Calculated properties

rev-vdW-DF2//r2SCAN+rVV10 run on otherwise clean GaAs(001)-β2(2×4), reaction C2H5* → C2H5(g) (desorption of a radical) at a surface Ga atom at the trench's edge, a neighbouring As bears nothing, 2.55 nm² cell (remark: not checked against measurements) finished: desorption energy = 1.44 eV
RPBE//r2SCAN+rVV10 run on H/GaN(0001), with the reaction site excluded from the H coverage, reaction CH3* → CH3(g) (desorption of a radical) at a surface Ga atom, θ_H = 0.75 ML, neighbouring Ga site occupied by H, cell area 1.05 nm² (remark: not checked against measurements) finished: desorption energy = 2.87 eV
RPBE//r2SCAN+rVV10 run on GaAs (001) (beta2(2x4) reconstruction, otherwise clean), reaction Cl* → Cl(g) (desorption of a radical) at a surface As atom, a neighbouring As bears nothing, the dimer is a top one, 2.55 nm² cell (remark: not checked against measurements) finished: desorption energy = 1.59 eV
ωB97M-V//r2SCAN+rVV10 run on otherwise H-covered 4H-SiC(000-1), reaction Cl* → Cl(g) (desorption of a radical) at a surface C atom, a neighbouring C bears H, 0.98 nm² cell (remark: not checked against measurements) finished: desorption energy = 3.91 eV